MoBr₄(ads) → MoBr₃(ads) + Br(ads) on Mo(110) at a CO precoverage of 10.7 nm⁻², slab cell with a surface area of 1.12 nm² / rev-vdW-DF2 (remark: this method missed its lab check on clean surfaces' barriers; any barrier to entering the layer is left out) / ETS relative to the gas-phase reactant -1.54 eV
amorphous gallium zinc oxide with an atomic Ga:Zn ratio of 1:2, O atom (bonded to 2 Ga and 1 Zn; 3.97 Å from the defect) at an O vacancy (charge 0; the missing O was bonded to 1 Ga and 2 Zn; nearest metals Ga at 1.5 Å, Zn at 1.5 Å, Zn at 2.1 Å, Ga at 3.2 Å and Zn at 3.4 Å) / r2SCAN (remark: not checked against measurements; a learned potential made the glass; with the core hole its sign may differ) / initial-state O 1s binding energy relative to the average for oxygen in the defect-free film -0.22 eV / initial-state O 1s core-level binding energy shift relative to the same atom in the defect-free structure -0.11 eV
4H-SiC, rhodium in an interstitial position, 4H polytype, charge 0, spin 1/2, about C1 symmetry, nucleus: Rh with 4 C at 1.96 to 2.21 Å and 6 Si at 2.14 to 2.57 Å, part of the defect, 1.96 Å from the atom with the most spin / r²SCAN on HSE06 geometries / N↑ − N↓ in the atom's Voronoi cell 0.237 electrons
amorphous In-Ga-Zn oxide (In:Ga:Zn = 1:4:1), O atom (bonded to 2 Ga and 1 Zn; 2.50 Å from the defect) at interstitial H (charge +1; as a hydroxyl; nearest metals Ga at 2.3 Å, In at 2.8 Å, Ga at 3.0 Å, Zn at 3.1 Å and Ga at 3.2 Å) / LAK on r²SCAN geometries (remark: such values missed their lab check; a learned potential made the glass; includes a lasting rearrangement of the glass) / nuclear quadrupole coupling constant C_Q of ¹⁷O 5.55 MHz
transformation of NH₂OH plus GeH₂(OH)(SiH₃) into GeH₂(OH)(ONH₂) plus SiH₄ under aqueous conditions, 1 M in pure H2O, no dissociation, no explicit solvent waters / LC-ωPBE-D3(BJ)/SMD//B3LYP-D4 (remark: checked against only a few measurements) / Gibbs free energy change for the reaction at 25 °C -18.3 kJ mol⁻¹
short-circuited Mo(110)/Hf₀.₅Zr₀.₅O₂(001)/Mo(110) capacitor with a polar Pca2_1 film, 8 cation planes thick, ordered alloy, bcc Mo strained to fit the film, single domain, polarization counted from cubic fluorite, with In in place of all the outermost cations and 1/2 O removed for each outermost cation at its top interface, polarized away from the top interface, planes counted from the interface that the polarization points away from / r²SCAN+rVV10 (remark: not checked against measurements; an interface reacted) / average cation charge from Bader analysis in cation layer 1 1.37 e / average cation charge from Bader analysis in cation layer 2 2.66 e / average cation charge from Bader analysis in cation layer 3 2.67 e / average cation charge from Bader analysis in cation layer 4 2.67 e / average cation charge from Bader analysis in cation layer 5 2.67 e / average cation charge from Bader analysis in cation layer 6 2.67 e
Ge(100)-2×1 covered by OH and H (one each per dimer), same-side OH arrangement along the dimer row, reaction O-H* + SiH2Cl2 → O-SiH2Cl* + HCl (first ligand exchange), in-plane supercell area 1.28 nm² / transition-state theory on ωB97M-V//r²SCAN+rVV10 (remark: r2SCAN+rVV10 missed its lab check on barriers) / log10 k (s⁻¹) for barrier crossing from the adsorbed state, 300 °C 10.9 / log10 k (s⁻¹) for barrier crossing from the adsorbed state, 400 °C 11.2
w-AlN, calcium–lithium complex (Ca_Al–Li_Al), charge -2, spin 1/2, about Cs symmetry, nucleus: N with 3 Al at 1.82 to 1.83 Å and 1 Li at 1.98 Å, 3.07 Å from the atom with the most spin, mean of 2 alike / r²SCAN on HSE06 geometries (remark: in a test radical the isotropic part was over 25% off the all-electron value) / ¹⁴N Fermi contact hyperfine constant 3.44 MHz / ¹⁴N anisotropic hyperfine constant b (A∥ = a + 2b) 1.89 MHz
aqueous equilibrium [Ni(C2H4NO2)2(H2O)2] + C2H4NO2⁻ ⇌ [Ni(C2H4NO2)3]⁻ + 2 H2O, ligand, in any protonation state: glycinate / PBE0-D3(BJ)/SMD//B3LYP-D4 with 12 explicit outer waters (remark: the same calculation in ωB97M-V/SMD missed its lab check; the method's mean absolute error on like measurements is 3.3 log units) / base-10 logarithm of the binding constant K at 25 °C 7.8
reaction Ru(PhEt)(chd)(g) + 1/2 O2(g) → Ru(s) + PhEt(g) + C6H6(g) + H2O(g), PhEt: ethylbenzene, chd: 1,3-cyclohexadiene / ωB97M-V with measured sublimation enthalpies (remark: this method missed its lab check) / enthalpy change of the reaction at 298 K -3.84 eV
amorphous indium gallium oxide with an atomic In:Ga ratio of 2:1, Ga atom (bonded to 5 O at 1.84 to 2.11 Å), no defects, quench #5 / r²SCAN with semicore states (remark: such values missed their lab check; a learned potential made the glass) / ⁷¹Ga quadrupolar coupling constant C_Q 19.2 MHz
Co(223) surface (space group Fm-3m), non-reconstructed, misoriented from the (111) plane / LDA on rescaled PBEsol geometries (remark: not checked against measurements) / work function φ 5.13 eV [lab value: Co (fcc, Fm-3m): work function = 5 eV]
O_i near the m-HfO₂(001)/a-SiO₂ interface, 2.3 Å into the monoclinic HfO2 from interface 2, bonded to 3 Hf at charge 0, bonded to 3 Hf at charge -2, Fermi level at the VBM of monoclinic HfO2, against O2 molecules / HSE06 (remark: one site in one model; the defect moves or rebonds away from this site; not checked against measurements) / formation energy of the 0 charge state 1.06 eV / formation energy of the -1 charge state 3.37 eV
TaN (space group P-62m), boron in an interstitial position, preferred site, B from B₂H₆ with H₂ evolution / RPBE on rescaled r²SCAN geometries (remark: not checked against measurements) / solution energy without ZPE correction 3.23 eV / energy of solution corrected for zero-point vibrations using r2SCAN frequencies 2.93 eV
Al(CH3CH(CH2)CH3)(dmap) adsorbed on Al-terminated NiAl(100), dmap: 1-dimethylamino-2-propoxide / rev-vdW-DF2 / C-O bond length of the adsorbed species 1.44 Å / maximum C-N bond length within the adsorbate 1.50 Å
alpha-SnO (space group P4/nmm), indium–indium complex (In_Sn–In_Sn), in the q = 0 charge state / r2SCAN (remark: such values missed their lab check) / ΔEB(O 1s) relative to the perfect crystal (initial state, mean of 2 atoms 2.8 Å from the defect centre) -0.12 eV / ΔEB(O 1s) relative to the perfect crystal (initial state, mean of 2 atoms 2.9 Å from the defect centre) -0.12 eV / ΔEB(O 1s) relative to the perfect crystal (initial state, mean of 4 atoms 3.8 Å from the defect centre) -0.11 eV
α-Al₂O₃, rhodium in an interstitial position, charge 0, spin 1/2, about C1 symmetry, nucleus: Al with 5 O at 1.80 to 1.98 Å, 2.42 Å from the atom with the most spin / r²SCAN on HSE06 geometries / e²qQ/h of ²⁷Al 5.23 MHz / N↑ − N↓ in the atom's Voronoi cell -0.013 electrons
surface reaction Al(CH₃)₃(ads) + NiCl₂(ads) → Al(CH₃)₃Cl(ads) + NiCl(ads) on Al-terminated Ni₂Al₃(10-11) / r²SCAN+rVV10//rev-vdW-DF2 (remark: this method puts whole depositions too far uphill) / surface reaction energy ΔE, each adsorbate in its own cell 0.18 eV
short-circuited Ru(0001)/HfO₂(111)/Ru(0001) capacitor with a polar Pca2_1 film, 6 cation planes thick, hcp Ru strained to fit the film, abrupt single-domain model, polarization counted from cubic fluorite, with 1 O removed for each outermost cation at its top interface, polarized away from the top interface, at the interface that the polarization points toward / r²SCAN+rVV10 (remark: not checked against measurements) / interlayer spacing between the last cation layer of the film and the first electrode layer 2.78 Å / corrugation of the electrode plane nearest the film 0.15 Å / Bader charge summed over the near half of the electrode, per interface area -0.90 e/nm² / mean Bader charge on the outermost oxygen atoms of the film -1.27 e / z(outermost O) − z(outermost cations) in the film (z pointing outward) 0.77 Å
hexagonal La2O3 (space group P-3m1), Fe on La's site, charge +3, spin 2, about C1 symmetry, nucleus: O with 1 Fe at 1.71 Å and 3 La at 2.47 to 2.50 Å, 1.71 Å from the atom with the most spin / r²SCAN on HSE06 geometries (remark: this charge is never the stable one; a lower, rearranged state exists) / ¹⁷O quadrupolar coupling constant CQ -7.99 MHz / N↑ − N↓ in the atom's Voronoi cell 0.079 electrons
amorphous HfO₂ with a surface fluorine density of 6.7 nm⁻², surface Hf atom (bonded to 5 O and F, and to Cl of the adsorbate; 3.4 Å below the adsorbate-free surface's top heavy atom) beside intact adsorbed AlCl3, coverage 0.84 × 10¹⁴ cm⁻² / r²SCAN+rVV10 (remark: one small patch, and a learned potential made the glass; the surface is metastable, as it has a lower form) / length of the shortest hafnium–oxygen bond 1.96 Å / max. Hf-O bond distance 2.38 Å / bond length d(Hf-F) 2.24 Å / surface–adsorbate Hf–Cl bond length 2.78 Å
monoclinic ZrO₂, selenium replacing oxygen, O site type: 3 × Zr at mean 2.09 Å, spin polarization 0 μB at q = +2 and 1 μB at q = +1, metastable minimum used for q = +2 / HSE06 (remark: it has rearranged away from the named sites; one charge is never the lowest (negative U); from an extrapolated curve; such barriers missed their lab check, and real ones can be far lower) / classical thermal barrier for electron capture from the 1D configuration-coordinate model, starting charge state +2 0.10 eV
clean diamond(100) in the symmetric-dimer (2×1) structure, C atom (bonded to 3 H and C; C-C 1.49 Å) of intact adsorbed acetylacetone (enol), coverage 0.99 × 10¹⁴ cm⁻² / PBEsol ΔSCF on r²SCAN+rVV10 geometries (remark: not checked against measurements; at best metastable, as a reacted form is lower) / shift in carbon 1s binding energy from that of carbon bonded to 3 H and one C and lying 1.49 Å from its heavy neighbour in gaseous acetylacetone (Hacac) -0.85 eV
S on O's site near the interface of amorphous HfO2 on monolayer WS2, 1.3 Å into the amorphous HfO2 from interface 1, at a site bonded to 3 Hf / HSE06+D3(BJ) (remark: one site in one model; a metastable level; this method missed its lab check; includes rebonding) / vertical +1 → 0 transition level above the valence band maximum of monolayer WS₂ 1.31 eV / structural relaxation energy after vertical charging, q = +1 to q = 0 1.09 eV / ΔQ = (Σ mi ΔR_i²)^½ between charge states +1 and 0 8.3 amu^½ Å